Calculated properties

Tc₂CrC₂ (P6₃/mmc), (10-13) facet, no spin
functional: DFT (r2SCAN)
electron work function: 4.68 eV

Be₈Si₃ (Ibam)
functional: DFT (r2SCAN)
formation energy: 0.37 eV atom⁻¹

La₂TeBr₂ (R-3m)
functional: r2SCAN+rVV10
magnetic moment: 0.00 μB/atom

CuPt₂ (P-3m1)
functional: optB86b-vdW
average volume per atom: 14.3 Å3/atom